{"compound": "VAlCa₂O₆", "space_group": "C2/m, monoclinic", "method": "r2SCAN meta-GGA", "density ρ [g cm⁻³]": 4.11}
{"compound": "CuCo₆La₁₂", "space_group": "Im3̄, cubic", "method": "r2SCAN meta-GGA", "density ρ [g cm⁻³]": 6.70}
{"compound": "C₁₈H₁₄N₄O₆Zn", "space_group": "P1̄, triclinic", "method": "r2SCAN+rVV10", "density ρ [g cm⁻³]": 1.87}
{"compound": "Mo₄O₁₁", "space_group": "Pmc2₁, orthorhombic", "method": "r2SCAN+U", "density ρ [g cm⁻³]": 3.99}
{"compound": "AlMnCr", "space_group": "I4mm, tetragonal", "method": "r2SCAN meta-GGA", "remark": "elastically unstable", "density ρ [g cm⁻³]": 5.28}
{"compound": "Bi₃GaBa₂", "space_group": "Pmm2, orthorhombic", "method": "r2SCAN+rVV10", "density ρ [g cm⁻³]": 7.24}
{"compound": "Ag₂Te₃", "space_group": "Immm, orthorhombic", "method": "r2SCAN+rVV10", "density ρ [g cm⁻³]": 7.04}
{"compound": "VBaF₅", "space_group": "C2/c, monoclinic", "method": "r2SCAN+U", "density ρ [g cm⁻³]": 3.73}
{"compound": "Ga₁₁Zn", "space_group": "P6/mmm, hexagonal", "method": "r2SCAN meta-GGA", "density ρ [g cm⁻³]": 6.45}
{"compound": "Sm3CoGaS7", "space_group": "P63", "method": "r2SCAN meta-GGA", "density ρ [g cm⁻³]": 5.23}
{"compound": "CuAgBa₂S₂F₂", "space_group": "P4̄m2, tetragonal", "method": "r2SCAN meta-GGA", "density ρ [g cm⁻³]": 5.65}
{"compound": "CrPd₃O₆", "space_group": "Cmmm, orthorhombic", "method": "r2SCAN meta-GGA", "density ρ [g cm⁻³]": 7.04}
{"compound": "Ga₃Pt₂La₃", "space_group": "P6̄2m, hexagonal", "method": "r2SCAN meta-GGA", "remark": "elastically unstable", "density ρ [g cm⁻³]": 8.76}
{"compound": "BaBi2Ta2O9", "space_group": "I4/mmm", "method": "r2SCAN meta-GGA", "density ρ [g cm⁻³]": 9.18}
{"compound": "Ga₂AuCa₃", "space_group": "Cmmm, orthorhombic", "method": "r2SCAN meta-GGA", "remark": "elastically unstable", "density ρ [g cm⁻³]": 5.26}
{"compound": "CuLi₆Cl₈", "space_group": "I4/mmm, tetragonal", "method": "r2SCAN meta-GGA", "density ρ [g cm⁻³]": 2.43}